adsorbate-free Mo(110), surface Mo atom (bonded to 10 Mo, and to Cl of the adsorbate; level with the adsorbate-free surface's top heavy atom; one of 7 alike) beside reacted Si2Cl6 (split into 2 × ClSi (on Mo) and 4 × Cl (on Mo)), coverage 0.89 × 10¹⁴ cm⁻² by PBEsol ΔSCF on r2SCAN+rVV10 geometries (remark: its lab check passed, but had no case like this; other products may be lower) => core-level Mo 3d5/2 binding energy (from the Fermi level, calibrated to one measured line) 227.73 eV, core-level Mo 3d5/2 binding-energy shift (relative to the substrate's own line) -0.17 eV